Calculated properties

Ba2N2Te [#12] by r2SCAN+D3(BJ)-ATM => density of states within about 0.2 eV of the Fermi level 0.468 states/eV per atom
scheelite LaNbO4, ε_[001] = -1.5%, uniaxial by r2SCAN+SOC => energy relative to the unstrained cell 1.342 meV/atom, uniaxial stress, positive in tension -2.037 GPa
ScCoIr2B2 [Cccm], +1% biaxial strain in the (010) plane by r2SCAN+SOC => volume 12.2 Å³/atom
TiZrIn [P63/mmc] by WC => density of states within about 0.2 eV of the Fermi level 1.174 states/eV per atom
silver phosphide AgP2 [#14] by DFT-PBEsol (remark: without LO-TO splitting) => top optical phonon 468 cm-1
L1₂-ordered Pd3Ag, (001) plane strained biaxially by -2.25%, remaining dimensions unchanged by EAM (force field) (remark: without LO-TO splitting) => top optical phonon 229 cm-1
La2HfZrN2O4 [#5] by DFT-r2SCAN => static permittivity 45.1
RbC2N2I3 [#59] by HSE03 => theoretical smallest direct gap 4.136 eV
barium aluminum oxide BaAl2O4 [#182] by TASK => theoretical band gap 6.54 eV; vs experiment: BaAl2O4 (P63): band gap 5.8 eV (approximate)
LuRuIn5 intermetallic [#123] by MS1 => theoretical band gap 0.00 eV
CaZrGeO5 [#15], biaxially strained by +0.8% in the (001) plane by DFT-PBEsol (remark: without LO-TO splitting) => top optical phonon 833 cm-1
K2SrLa3Ca6 intermetallic [#107] by HISS => volume 49.2 Å³/atom
iron silicide FeSi2 [#140] by DFT-HSE06 (remark: not the ground state; without LO-TO splitting) => top optical phonon 430 cm-1
Ba3Sb2O8 [#166], biaxially strained by -1.2% in the (0001) plane by PET-OMat-S (machine-learned potential) (remark: without LO-TO splitting) => top optical phonon 747 cm-1
Y2Pt3AuAl2 intermetallic [#156] by DFT-HSE06 => theoretical band gap 0.00 eV
ordered Sr0.5Ca0.5O2 [#13] by DFT-PBEsol => lowest optical phonon at the zone centre (negative if imaginary) 93.87 cm⁻¹